First-principles data

rev-vdW-DF2 predicts that the band of the Hf-O stretch of O bonded to Hf and Ta (one mode per cell) at the reacting site after the step Ta-O-H* + HfCl4 → Ta-O-HfCl3* + HCl (earlier: TaCl5 binds at O-H and loses Cl as HCl, then H2O replaces the grafted group's Cl with OH, releasing HCl (four times)) on hydroxylated α-cristobalite SiO2(101) (single silanols, 4.9 OH/nm²) (cell area 1.6 nm²) (remark: such values missed their lab check in r2SCAN+rVV10; the product may have lower forms) has a harm. freq. of 599 cm^-1.

r2SCAN+rVV10 predicts that the band of the skeletal bend at N bonded to two C and Si (mixed with the torsion of CH3 bonded to C; skeletal bend at CH2 bonded to C and N; the lower in wavenumber of 2 such; one mode per cell) at the reacting site before the step O-H* + O-SiH2(NEt2)* → (O)2SiH2* + HNEt2 (earlier: SiH2(NEt2)2 binds at O-H and loses NEt2 as HNEt2) on amorphous InGaZnO4 surface carrying 6.9 × 10¹⁴ OH/cm² (cell area 1.2 nm²) (remark: such values missed their lab check in r2SCAN+rVV10; one small patch, and a learned potential made the glass) has a harm. freq. of 309 cm^-1 and a harmonic wavenumber with deuterium substituted for hydrogen of 260 cm^-1.